Simulation summary

Calculations on Nb1 O4 Ru1 [#65] with DFT (LDA) yield a DOS within ~0.2 eV of E_F of 0.672 states/eV per atom.
Calculations on Al1 B2 P3 [#156] (uniaxial strain ε = +0.5% along [0001]) with PET-OMAD-S (machine-learned potential) yield a V/N of 14.2 A^3/atom.